Crystal; System; Theory; Remark; Result
Si(100)-(2×1), with one F on each dimer atom; "surface Si atom (bonded to F and 2 Si, and to F of the adsorbate; 1.4 Å below the adsorbate-free surface's top heavy atom; one of 2 alike) beside reacted F2 (split into 2 × F (on Si)), coverage 0.85 per nm²"; r²SCAN ΔSCF on r²SCAN+rVV10 geometries; other products may be lower; "BE(Si 2p3/2) relative to E_vac of the surface prior to adsorption (single-line experimental calibration) 107.76 eV; Si 2p3/2 chemical shift referenced to the substrate's own Si 2p3/2 line 2.21 eV; ΔBE_initial(Si 2p3/2) vs. substrate peak 1.27 eV; final-state contribution to the Si 2p3/2 core-level shift relative to the substrate peak 0.94 eV"
a-Si₃N₄ with 4.3 NH₂/nm² and 4.3 NH/nm²; "surface Si atom (bonded to 4 N, and to N of the adsorbate; 1.6 Å below the adsorbate-free surface's top heavy atom) beside the adsorbed product of the step N-H* + Hf(NMe2)4 → N-Hf(NMe2)3* + HNMe2, coverage = 0.86/nm2"; HSE06 ΔSCF on r²SCAN+rVV10 geometries; "its lab check passed, but had no case like this; one small patch, and a learned potential made the glass; the surface is metastable, as it has a lower form; the product may have lower forms"; "BE(Si 2p3/2) relative to E_vac of the surface prior to adsorption (single-line experimental calibration) 105.34 eV; Si 2p3/2 chemical shift referenced to the substrate's own Si 2p3/2 line 0.07 eV"
bare NiSi(010), in the setting Pnma, whose b is the shortest axis; "surface Si atom (bonded to 4 Ni and Si, and to Zn of the adsorbate; 0.2 Å above the adsorbate-free surface's top heavy atom; one of 2 alike) beside reacted ZnMe2 (split into CH3Zn (on Ni and Si) and CH3 (on Si)), coverage 0.89 per nm²"; PBEsol ΔSCF on r²SCAN+rVV10 geometries; "its lab check passed, but had no case like this; the thin slab distorts; the surface is metastable, as it has a lower form; other products may be lower"; "Si 2p3/2 binding energy (referenced to the Fermi level, calibrated to one measured line) 99.14 eV; Si 2p3/2 chemical shift referenced to the substrate's own Si 2p3/2 line -0.62 eV"
monoclinic HfO₂(1̄11) hydroxylated to 2.3 bridged and 2.3 terminal OH groups/nm²; "Si atom (in C8H11O2Si; bonded to 2 O and C, and to 2 O of the surface) of the adsorbed product of the step O-H* + SiPh(OMe)3 → O-SiPh(OMe)2* + MeOH, coverage = 0.76/nm2"; PBEsol ΔSCF on r²SCAN+rVV10 geometries; "its lab check passed, but had no case like this; the product may have lower forms"; BE(Si 2p3/2) relative to E_vac of the surface prior to adsorption (single-line experimental calibration) 106.56 eV
clean (111) surface of rhodium; "Si atom (in Cl3Si; bonded to 3 Cl, and to Rh of the surface) of reacted SiCl4 (split into Cl3Si (on Rh) and Cl (on Rh)), coverage = 1.01/nm2"; r²SCAN ΔSCF on r²SCAN+rVV10 geometries; "its lab check passed, but had no case like this; other products may be lower"; Si 2p3/2 binding energy (referenced to the Fermi level, calibrated to one measured line) 101.45 eV
CoSi₂(111) without adsorbates, its outer trilayer consisting of one Co plane between two Si planes; "surface Si atom (bonded to 3 Co and 3 Si, and to Al of the adsorbate; 0.1 Å below the adsorbate-free surface's top heavy atom) beside intact adsorbed AlMe3, coverage = 0.91/nm2"; RPBE ΔSCF on r²SCAN+rVV10 geometries; "its lab check passed, but had no case like this; at best metastable, as a reacted form is lower"; "Si 2p3/2 binding energy (referenced to the Fermi level, calibrated to one measured line) 98.75 eV; Si 2p3/2 chemical shift referenced to the substrate's own Si 2p3/2 line -0.75 eV"
a-SiO₂ with OH coverage of 4.1 nm⁻²; "Si atom (in C7H8OSi; bonded to O and C, and to 2 O of the surface) of the adsorbed product of the step O-H* + O-SiPh(OMe)2* → (O)2SiPh(OMe)* + MeOH (earlier: SiPh(OMe)3 binds at O-H and loses OMe as MeOH), coverage = 0.69/nm2"; PBEsol ΔSCF on r²SCAN+rVV10 geometries; "its lab check passed, but had no case like this; one small patch, and a learned potential made the glass; the surface is metastable, as it has a lower form; the product may have lower forms"; "BE(Si 2p3/2) relative to E_vac of the surface prior to adsorption (single-line experimental calibration) 107.91 eV; Si 2p3/2 chemical shift referenced to the substrate's own Si 2p3/2 line -0.68 eV"
Mo(110)-(2×1) with 0.5 ML of O in threefold hollow sites; "Si atom (in H6NSi3; bonded to 2 H and N, and to Mo of the surface) of reacted trisilylamine (split into H6NSi3 (on Mo and O) and 3 × H (on Mo)), coverage = 0.89/nm2"; PBEsol ΔSCF on r²SCAN+rVV10 geometries; "its lab check passed, but had no case like this; other products may be lower"; Si 2p3/2 binding energy (referenced to the Fermi level, calibrated to one measured line) 99.96 eV
clean (0001) surface of ruthenium; Si atom (bonded to 2 Cl, and to 3 Ru of the surface) of intact adsorbed SiCl2, coverage = 0.99/nm2; RPBE ΔSCF on r²SCAN+rVV10 geometries; "its lab check passed, but had no case like this; at best metastable, as a reacted form is lower"; Si 2p3/2 binding energy (referenced to the Fermi level, calibrated to one measured line) 100.09 eV
pristine C54 TiSi₂(001); "surface Si atom (bonded to 2 Si and 4 Ti, and to B of the adsorbate; 0.1 Å below the adsorbate-free surface's top heavy atom) beside intact adsorbed BCl3, coverage = 0.64/nm2"; r²SCAN ΔSCF on r²SCAN+rVV10 geometries; "its lab check passed, but had no case like this; the thin slab distorts; the surface is metastable, as it has a lower form"; "Si 2p3/2 binding energy (referenced to the Fermi level, calibrated to one measured line) 98.92 eV; Si 2p3/2 chemical shift referenced to the substrate's own Si 2p3/2 line -0.05 eV; ΔBE_initial(Si 2p3/2) vs. substrate peak -0.10 eV; final-state contribution to the Si 2p3/2 core-level shift relative to the substrate peak 0.05 eV"
bare α-Al2O3(0001); Si atom (bonded to 2 H and 2 Cl) of intact adsorbed SiH2Cl2, coverage 0.73 per nm²; r²SCAN ΔSCF on r²SCAN+rVV10 geometries; "its lab check passed, but had no case like this; at best metastable, as a reacted form is lower"; BE(Si 2p3/2) relative to E_vac of the surface prior to adsorption (single-line experimental calibration) 108.60 eV
clean Si₀.₅Ge₀.₅(100)-p(2×2) with buckled dimers; "surface Si atom (bonded to 3 Ge; 0.9 Å below the surface's top heavy atom)"; PBEsol ΔSCF on r²SCAN+rVV10 geometries; "one random arrangement of the alloy; less sure, as electrons probably drifted into a level that the hole pulls down"; "Si 2p3/2 CEBE (vs. vacuum, calibrated to one measured line) 104.42 eV; Si 2p3/2 chemical shift referenced to the substrate's own Si 2p3/2 line 0.13 eV"
bare RuAl (110) substrate; "Si atom (in CH3Si; bonded to C, and to 2 Ru and Al of the surface) of reacted SiMeCl3 (split into CH3Si (on Al and Ru) and 3 × Cl (on Al and Ru)), coverage = 1.00/nm2"; r²SCAN ΔSCF on r²SCAN+rVV10 geometries; "its lab check passed, but had no case like this; other products may be lower"; Si 2p3/2 binding energy (referenced to the Fermi level, calibrated to one measured line) 99.40 eV
clean (111) surface of iridium; "Si atom (in C4H13NSi2; bonded to N and 2 C, and to Ir of the surface; one of 2 alike) of reacted SiMe3(NHSiMe3) (split into C4H13NSi2 (on Ir) and 2 × CH3 (on Ir)), coverage = 0.98/nm2"; PBEsol ΔSCF on r²SCAN+rVV10 geometries; "its lab check passed, but had no case like this; other products may be lower"; Si 2p3/2 binding energy (referenced to the Fermi level, calibrated to one measured line) 100.31 eV
p(2×2) asymmetric-dimer reconstruction of clean Ge(100); "Si atom (in Cl2HSi; bonded to H and 2 Cl, and to Ge of the surface) of reacted SiHCl3 (split into Cl2HSi (on Ge) and Cl (on Ge)), coverage = 0.78/nm2"; HSE06 ΔSCF on r²SCAN+rVV10 geometries; "its lab check passed, but had no case like this; other products may be lower"; BE(Si 2p3/2) relative to E_vac of the surface prior to adsorption (single-line experimental calibration) 106.52 eV
bare cubic TaN(100), distorted; "Si atom (in C3H9Si; bonded to 3 C, and to Ta of the surface) of reacted SiMe3Cl (split into C3H9Si (on Ta) and Cl (on Ta)), coverage 0.65 per nm²"; RPBE ΔSCF on r²SCAN+rVV10 geometries; "its lab check passed, but had no case like this; the thin slab distorts; the surface is metastable, as it has a lower form; the slab is probably too thin, so it may be 0.4 eV off; other products may be lower"; Si 2p3/2 binding energy (referenced to the Fermi level, calibrated to one measured line) 99.43 eV